First-principles data

cubic Ni7Pd (#225), point defect Cd_Pd, 1 in every 4 substituted by optPBE-vdW (remark: doubtful: the average over energy may be far from the value at the Fermi level itself, and can even change the other way) → spin polarisation near the Fermi level -59.07 %
NbRu3, (0001) film, about 9 Å thick, with Co for the outermost Ru by HSE06 → spin polarisation near the Fermi level 6.67 %, largest spin moment on one atom 1.955 μB